DFT results

Formula  System  Method  Remark  ΔE_B(Al 2p3/2) relative to the substrate line [eV]  ΔBE_initial(Al 2p3/2) vs. substrate peak [eV]  Final-state term of ΔE_B(Al 2p3/2) relative to the substrate peak [eV]
bare (0001) surface of α-Al2O3  surface Al atom (bonded to 3 O, and to Cl of the adsorbate; 0.3 Å above the adsorbate-free surface's top heavy atom; one of 3 alike) beside reacted WCl6 (split into Cl5OW (with O from the slab, on Al) and Cl (on Al)), at a coverage of 0.73/nm²  r²SCAN ΔSCF on r²SCAN+rVV10 geometries  its lab check passed, but had no case like this; other products may be lower  -0.09  -0.26  0.17